Calculations on a Cl atom (bonded to Si; accepting an H bond from O; one of 2 alike) of intact adsorbed Si2Cl6 on amorphous HfO2 surface at a coverage of 6.7 OH per nm² (coverage 0.84 per nm²) with r2SCAN+rVV10 (remark: one small patch, and a learned potential made the glass; at best metastable, as a reacted form is lower) yield a Cl–Si bond length of 2.29 angstrom, a H···A hydrogen-bond length (accepted from O) of 2.15 angstrom and a height above the topmost non-hydrogen atom of the adsorbate-free surface of 0.3 angstrom.